DFT results

L12 Rh₃Ta, Bi_Ta defect, 1/8 substitution
functional: HSE06
substitution energy E_sub: 2.48 eV

GaN₂PZr₄ (P-6m2), O_N defect, 1/8 substitution
functional: r2SCAN+D3(BJ)-ATM
substitution energy E_sub: -1.10 eV

Ge₅SSe₅Sn (Pm), Te_Se defect (site 5 of 5), 1/10 substitution
functional: MACE-MPA-0 (machine-learned potential)
remark: doubtful: it relaxed to a cell whose proportions differ from the given one's by over 8%
substitution energy E_sub: -0.01 eV

As₂Nb₅P₄Ta (P1), Ti_Ta defect, 1/4 substitution
functional: TM
remark: doubtful: it includes the strain energy of another functional's geometry
substitution energy E_sub: -0.23 eV

MgCu2-type BaPt₂, Cu_Pt defect, 1/16 substitution
functional: r2SCAN+rVV10
substitution energy E_sub: 1.20 eV

Ca8Bi5S (I-4), In substituting for Bi (site 1 of 2), 1 in 10
functional: PET-OMAD-S (machine-learned potential)
substitution energy E_sub: 1.61 eV

As₄Ga₄In₃P₃ (R3m), Ge_In defect (next to 4 As), 1/9 substitution
functional: HSE06
remark: doubtful: it includes the strain energy of another functional's geometry
substitution energy E_sub: 1.25 eV

AgIn5 (P4/mmm), Mg substituting for In (site 3 of 3), 1 in 20
functional: r2SCAN
substitution energy E_sub: -0.41 eV

Al₂NP (P-4m2), O_N defect, 1/8 substitution
functional: SevenNet-0 (machine-learned potential)
substitution energy E_sub: -2.11 eV

AlCuPt₂ (P4/mmm), Zn_Al defect, 1/8 substitution
functional: HSE06
substitution energy E_sub: 1.23 eV

Y6As5S (C2/m), Sc substituting for Y (site 2 of 2), 1 in 18
functional: HSE06
remark: doubtful: it includes the strain energy of another functional's geometry
substitution energy E_sub: 0.61 eV

Ca₅CdCu₂ (Fmmm), Sr_Ca defect (9-fold site), 1/20 substitution
functional: HSE06
remark: doubtful: it includes the strain energy of another functional's geometry
substitution energy E_sub: 0.13 eV

2H-MoS₂ (P6₃/mmc), Zn_Mo defect, 1/18 substitution
functional: r2SCAN+rVV10
substitution energy E_sub: 5.35 eV

Pd₂Ti (I4/mmm), Au_Pd defect, 1/18 substitution
functional: r2SCAN
substitution energy E_sub: -0.01 eV

O₆Ru₂Zn (P4₂/mnm), Ir_Ru defect, 1/8 substitution
functional: HSE06
remark: doubtful: it includes the strain energy of another functional's geometry
substitution energy E_sub: 0.51 eV

CuGaLaMg (F-43m), In_Mg defect, 1/8 substitution
functional: r2SCAN
substitution energy E_sub: -0.21 eV

Ge₄SeTe₃ (Cm), P_Se defect, 1/4 substitution
functional: N12
substitution energy E_sub: 0.87 eV

MAX-phase CGaV₂, Ag_Ga defect, 1/8 substitution
functional: MACE-MPA-0 (machine-learned potential)
substitution energy E_sub: 1.39 eV

WC-type NbN (P-6m2), Mo substituting for Nb, 1 in 18
functional: r2SCAN+SOC
remark: doubtful: it includes the strain energy of another functional's geometry
substitution energy E_sub: 1.44 eV

In₅LaMn (P4/mmm), Hg_In defect (12-fold site), 1/20 substitution
functional: PBEsol
substitution energy E_sub: -0.03 eV

BiCuSn (F-43m), In_Sn defect, 1/8 substitution
functional: mBEEF
remark: doubtful: it includes the strain energy of another functional's geometry
substitution energy E_sub: -0.34 eV

Ag₂CdSe₄Si (I-42m), Zn_Cd defect, 1/4 substitution
functional: BEEF-vdW
substitution energy E_sub: 0.08 eV

fluorite-type CoSi₂ (Fm-3m), Ti_Si defect, 1/16 substitution
functional: rev-vdW-DF2
remark: doubtful: it includes the strain energy of another functional's geometry
substitution energy E_sub: -0.49 eV

N₆NbTiZr₄ (P3m1), C_N defect (site 2 of 6), 1/24 substitution
functional: PBEsol
remark: doubtful: the cells may differ in a second way, such as a distortion that only some of them made, so their differences needn't come from the stated change
substitution energy E_sub: 1.79 eV